Simulation summary

formula  space group  case  functional  remark  result  measured
tetragonal manganese silicide (Mn13Si3)  P4mm  -  r²SCAN  -  ΔEf -0.15 eV atom⁻¹  -
cubic scandium hafnium nitride (ScHf3N4)  Pm-3m  -  r²SCAN  -  volume 11.5 A^3/atom  -
triclinic mercury cadmium tungsten telluride (Hg3Cd8WTe12)  P1  -  r2SCAN+rVV10  -  D_calc 6.49 g/cc; energy above the convex hull of competing phases 158 meV/atom; atomisation energy per atom 2.37 eV atom⁻¹; density of states at the Fermi energy 0.02 per eV per atom  -
RhBe  Pm-3m  (100) surface  r²SCAN  -  E_surf 2.43 J/m^2  -
Y3PtAl3Ge2  P-62m  neutral Al vacancy  r²SCAN  -  vacancy-induced change in total magnetic moment 0.00 μ_B  -
BaV2O6  C222  neutral V vacancy, V-rich  r²SCAN  -  defect formation energy 11.12 eV  -
Ag8WSb7S8  Cm  -  r2SCAN+rVV10  -  magnetic moment 0.00 Bohr magnetons per atom  -
hexagonal GeSb4Te7  P-3m1  -  r2SCAN+rVV10  -  ΔEf -0.12 eV atom⁻¹  formation enthalpy = -135.32 kJ/mol (layered tetradymite-like, 298 K, silver-saturated, extrapolated from 455-505 K, EMF of galvanic cells)
cubic Sc11Os4 intermetallic  Fm-3m  (110) slab  r²SCAN  -  E_surf 1.65 J/m^2  -
orthorhombic Ag2GeO3  P212121  -  r²SCAN  with most of the surface rearranged  elongation of the Wulff shape 1.05; flatness of the equilibrium crystal habit 1.393; proportion of the equilibrium particle surface occupied by the dominant facet type 50 %; ⟨γ⟩_Wulff 0.66 J/m^2; E_form (5 nm NP) -0.898 eV atom⁻¹; Wadell sphericity of the Wulff polyhedron 0.89  -
orthorhombic HfMoNi6 intermetallic  Pmm2  -  r²SCAN  -  modulus of elasticity in shear 80 GPa; modulus of elasticity in tension 215 GPa  -
rhombohedral Hf15Y16AsO56  R-3m  -  r²SCAN  -  ΔEf -3.74 eV atom⁻¹  -